DFT results

Task: estimate the DFT-PBEsol result for orthorhombic KVHFBr2 [Pmmm].
Answer: net spin moment 0.33 Bohr magnetons per atom

Task: estimate the DFT-PBEsol result for tetragonal Sr2CuSeO6 [I4/m] (at the lattice parameters of Sr2CuTeO6).
Answer: net spin moment 0.10 Bohr magnetons per atom

Task: estimate the B1WC result for triclinic C10H14FeN4O12 [P-1] (pressure: 8 GPa).
Answer: net spin moment 0.10 Bohr magnetons per atom

Task: estimate the DFT-r2SCAN result for MnRu3 [Pmmn] (+2.4% biaxial strain in the (001) plane, other dimensions held) (remark: doubtful).
Answer: net spin moment 0.34 Bohr magnetons per atom